Simulation summary

At the r2SCAN level, LiP5 (lithium phosphide) (Pna21, #33) shows a highest longitudinal-optic (LO) polar mode frequency of 495 cm⁻¹.